Computed values

* Hf3Lu4O12 [P-1, triclinic], (110) slab, slab thickness = 7.8 Å: HSE12s E_vac − E_CBM 1.9 eV
* ordered InTe0.5S0.5 [R3m, rhombohedral], isolated sheet, 3 monolayers: rVV10 (remark: doubtful) E_vac − E_CBM 5.9 eV
* AgInSe2 [P3m1, trigonal], (11-20) slab, slab thickness = 4.3 Å: LDA E_vac − E_CBM 4.2 eV
* Br2Sn [P6_3/m, hexagonal], (10-11) slab, slab thickness = 8.1 Å: LDA E_vac − E_CBM 3.7 eV